First-principles data

Q: What does B2GP-PLYP-D3(BJ)//ωB97X-D3(BJ) give for the gas-phase electron-impact dissociative ionization FeBr(CO)2 + e⁻ → CO⁺ + FeBr(CO) + 2e⁻ (remark: not checked against measurements; a ground state's spin is unsure; spin-contaminated)?
A: The thermochemical threshold energy at 0 K is 14.52 eV.

Task: estimate the HSE06 result for a substitutional fluorine impurity (F_O) in amorphous InGaZnO4 prepared by melt quenching at 3 K/ps (n-type limit (EF at the CBM), chemical potentials set by ½F2 and ½O2, original first shell of the O site: Zn at 1.98 Å, In at 2.15, 2.17 and 2.19 Å) (remark: a learned potential made the glass; not checked against measurements; one site in one model).
Answer: formation energy (charge +1) -1.10 eV and formation energy (charge -1) 1.34 eV

Task: estimate the r2SCAN+rVV10//rev-vdW-DF2 result for the reaction AlH(CH3)2F* + TiF3* → Ti(CH3)F3* + AlH(CH3)F* on Al-terminated Al3Ti(110) (remark: the same calculation in rev-vdW-DF2 missed its lab check; may include the slab's own magnetism).
Answer: activation barrier from the separately adsorbed reactants 0.32 eV

Task: estimate the ωB97M-V//ωB97X-D3(BJ) result for the gas-phase dissociative ionization e⁻ + W(CO)5(NCMe) → W(CO)5 + MeCN⁺ + 2 e⁻ (NCMe: acetonitrile) (remark: not checked against measurements).
Answer: thermochemical threshold energy at 0 K 13.32 eV

Task: estimate the PBEsol result for ZrO2:Co (3.12 cat%) in the monoclinic P21/c phase with compensating V_O on 1.56% of sites (fully relaxed, single Zr31CoO63 SQS) (remark: not checked against measurements).
Answer: shortest edge of the pseudocubic cell 5.132 Å, middle edge of the pseudocubic cell 5.198 Å and longest edge of the pseudocubic cell 5.297 Å

Task: estimate the HSE06 on r2SCAN+rVV10 geometries result for wurtzite GaN with Yb on 33.3% of the cation sites (stress-free, one quasi-random Ga32Yb16N48 cell, uniform polarization reversal through the layered hexagonal structure) (remark: not checked against measurements).
Answer: switching barrier 247.9 meV per formula unit

Q: What does HSE06 ΔSCF on r2SCAN+rVV10 geometries give for a surface Hf atom (bonded to 6 O, and to F of the adsorbate; 1.9 Å below the adsorbate-free surface's top heavy atom) beside intact adsorbed CF4 on hydroxyl-covered monoclinic HfO2(-111) with OH densities of 2.3 nm⁻² (terminal) and 2.3 nm⁻² (bridging) (surface concentration Γ = 0.76 nm⁻²) (remark: its lab check passed, but had no case like this; less sure for a transition metal in a compound)?
A: The core-level Hf 4f7/2 binding-energy shift (relative to the substrate's own line) is 0.24 eV.

Task: estimate the r2SCAN+rVV10 result for the removal of one surface atom as NH3(g) on HCl-dosed β-Si3N4(0001) with 6.0 nm⁻² NH2 and 6.0 nm⁻² NH, at HCl coverage 1.3 nm⁻² (1.50 nm² surface cell) (remark: not checked against measurements; an upper bound).
Answer: removal energy (at the easiest site found, with any ligands taken from the surface) 0.87 eV